Si self-diffusion along the Σ19 (331)[1-10] symmetric tilt grain boundary in diamond-cubic Si, defect charge state 0 | r2SCAN (remark: not checked against measurements; not relaxed in its magnetic state) | vacancy formation energy of Si 2.91 eV